Computed values

The (110) surface plane of ScHfCo$_{2}$ (P4/mmm) (t$_{film}$ = 4.4 Å) was studied in PBEsol, where its density of states within about 0.2 eV of the Fermi level equals 0.920 states/eV per atom and its largest spin moment on one atom equals 0.000 μB. Within HSE06, Pd substituting for Cu in CoAuCuSn3 (P-3m1) (1 in 6) (remark: doubtful: it includes the strain energy of another functional's geometry) is found to have a substitution energy of -1.11 eV. Within PBEsol, B$_{5}$As$_{3}$Sb$_{2}$ (C2) is found to have a calculated band gap of 0.91 eV. The Se$_{\mathrm{Br}}$ defect (site 2 of 3) in CuFeBr$_{3}$I (P1) (site fraction 1/12) was studied in r2SCAN+rVV10 (remark: doubtful), where its net spin moment of the cell equals 1 μB. Within MEAM (force field), the (110) surface plane of AgCu$_{9}$ (P4/mmm) (t$_{film}$ = 7.3 Å) is found to have a surface energy of 1.23 J/m2. Within WC, SrMgAl$_{4}$ (P6/mmm) is found to have a density of states within about 0.4 eV of the Fermi level of 0.488 states/eV per atom. Within HSE06, the (100) surface plane of Ti$_{2}$Ni$_{2}$CuAl$_{5}$ (P4/mbm) (t$_{film}$ = 17.4 Å) is found to have a calculated band gap of 0.00 eV. Within r²SCAN, a neutral Nb vacancy (14-fold site) in Nb5B2As (Fmmm) (32-atom cell, from the pure elements) is found to have a formation energy of 3.10 eV. The (100) surface of PtPd3Ni4 (I4/mmm) (9.4 Å film) was studied in WC, where its magnetic moment equals 0.56 μB/atom. Within PBEsol, Y$_{3}$Sc$_{2}$AlN$_{6}$ (C2/m) is found to have a volume of 12.3 Å³/atom. Within r²SCAN, the (010) surface plane of LaY$_{3}$S$_{6}$ (P2$_{1}$/m) (t$_{film}$ = 4.0 Å) is found to have a surface energy of 0.55 J/m2. The (110) surface of Hg2InSe (C2/m) (7.8 Å film) was studied in HISS, where its calculated band gap equals 1.21 eV. Within r²SCAN, the Sn$_{\mathrm{Tl}}$ defect in AuTlS$_{2}$ (P4/mbm) (site fraction 1/8) is found to have a lattice constant a of 7.491 Å, a lattice constant c of 3.503 Å, a mean distance from the doped site to its 14 nearest neighbours of 3.406 Å and a change in volume per atom of -2.486 %. The Sn$_{\mathrm{Ga}}$ defect (site 2 of 3) in InGa$_{3}$Sb$_{4}$ (Pm) (site fraction 1/12) was studied in r²SCAN, where its lattice constant a equals 7.260 Å, its lattice constant b equals 4.438 Å, its lattice constant c equals 7.714 Å, its mean distance from the doped site to its 4 nearest neighbours equals 2.866 Å and its change in volume per atom equals 2.255 %. Within OFR2, the Ir$_{\mathrm{Co}}$ defect (next to 9 Co and 3 Cu) in Co$_{3}$Ni$_{3}$Cu$_{4}$ (P3m1) (16.7% Ir-doped) is found to have a density of states within about 0.4 eV of the Fermi level of 0.861 states/eV per atom, a spin polarisation near the Fermi level of -42.29 %, a net spin moment of the cell of 11.86 μB and a largest spin moment on one atom of 1.814 μB. RbNaMgO$_{2}$ (C2/c) was studied in r²SCAN, where its volume equals 15.8 Å³/atom.